We ran r2SCAN+rVV10 on a free-standing brookite TiO2(010) slab with 5 cation layers (hkl relative to a 9.2 Å × 5.4 Å × 5.1 Å cell, unpassivated) (remark: not checked against measurements) and found that its E_surf (mean of both faces) is 1.28 J m-2 and its abs(E_vac(top face) − E_vac(bottom face)) is 0.00 eV.